Computed values

| Formula | Space group | Theory | Result |
|---|---|---|---|
| β-Ca3N2 | - | diffusion Monte Carlo on cohesion (with LDA's fixed nodes) | DMC cohesive energy 3.88 eV atom⁻¹ |
| Na4Ni5O10 | P-1, triclinic | r²SCAN+U | shear modulus of elasticity 70 GPa; elastic modulus 175 GPa |
| Ba3Ru2O7 | I4/mmm, tetragonal | r²SCAN+DMFT at 600 K | magnetic-ion share of the DOS at whichever edge of that gap has the smaller share 0.00 % |
| MnBe3 | P4/mmm | r²SCAN | E_form -0.11 eV atom⁻¹ |